DFT results

We ran PBEsol on a neutral H vacancy in SrHOI in P63mc (32-atom cell, from the pure elements) and found that its defect formation enthalpy ΔHf is 3.0 eV.
We ran PBEsol on a C_B⁰ center in rhombohedral NpB2C in R-3m (24-atom cell, from the pure elements) and found that its defect formation enthalpy ΔHf is 0.9 eV.
We ran PET-OMAD-S (machine-learned potential) on a Pd_Pt⁰ center in orthorhombic TaRuPtPd in Pmmm (32-atom cell, from the pure elements) and found that its defect formation enthalpy ΔHf is 0.5 eV.
We ran r2SCAN on a neutral Zr-on-Al antisite (site 3 of 3) in ZrAl3 in C2/m (32-atom cell, Al-rich) and found that its defect formation enthalpy ΔHf is 2.8 eV.
When a V_Pd⁰ center (4-fold site) in tetragonal Pd5CuSe8 in I-4m2 (28-atom cell, from the pure elements) is calculated with PBEsol, the defect formation enthalpy ΔHf is 0.6 eV.
We ran r2SCAN on a Si_Zn⁰ center in tetragonal BaZn2Si2 in I4/mmm (25-atom cell, from the pure elements) and found that its defect formation enthalpy ΔHf is 1.0 eV.
We ran r2SCAN on an Ag_Mg⁰ center (site 2 of 3) in tetragonal Mg5LaAg4 in P4/mmm (40-atom cell, from the pure elements) and found that its defect formation enthalpy ΔHf is 0.1 eV.
We ran PBEsol on a V_F⁰ center in rorisite (CaFCl) (48-atom cell, from the pure elements) and found that its defect formation enthalpy ΔHf is 6.5 eV.